Simulation summary

compound & case & method & remark & result \\
\hline
polar o-phase (Pca21) HfO$_2$ (011) film with 8 layers of metal ions and vacuum on both sides & polar axis ∥ c, double-sided HCl adsorption at 1 per 37 Å² per face & r2SCAN+rVV10 & not checked against measurements; includes the effect of the field from its faces' net charge; the bare film is only metastable; it may have no barrier to the lower form; only metastable & [E(slab + n HCl) − E(bare slab) − n E(HCl)]/n -2.546 eV \\
a free-standing (011) film of 8 cation layers cut from polar orthorhombic (Pca21) Hf0.5Zr0.5O2 & polar axis c, Hf and Zr in alternate planes, with 2 × (F⁻ added on the positive face and O replaced by F on the negative face) per 37 Å² cell & r2SCAN+rVV10 & not checked against measurements; includes the effect of the field from its faces' net charge; the bare film is only metastable; it may have no barrier to the lower form; only metastable & reaction energy per pair of surface charges added to the bare film, consuming HF and releasing H$_2$O (negative = favorable) -2.771 eV \\
polar o-phase (Pca21) ZrO$_2$ (010) film with 6 layers of metal ions and vacuum on both sides & polar c axis, 1 O replaced with F (2 F per O) on each face of a 27 Å² surface cell & one-shot HSE06 on r2SCAN+rVV10 orbitals and geometries & not checked against measurements; the bare film is only metastable & reaction energy ΔE$_r$ of the pristine film with HF, releasing H$_2$O, per O replaced by 2 F (negative if favourable) -2.426 eV; ionisation energy change ΔIE from the bare film (bulk band-edge reference, two-face average) 1.21 eV \\
freestanding (001)-oriented film of θ-phase Al$_2$O$_3$ (C2/m, 6 cation layers thick) & 2×1, each face 1 × (O → 2 Cl) per 34 Å² cell, cell for indices 11.8 × 2.9 × 5.6 Å & LDA on r2SCAN+rVV10 geometries & not checked against measurements & reaction energy ΔE$_r$ of the pristine film with HCl, releasing H$_2$O, per O replaced by 2 Cl (negative if favourable) -2.049 eV \\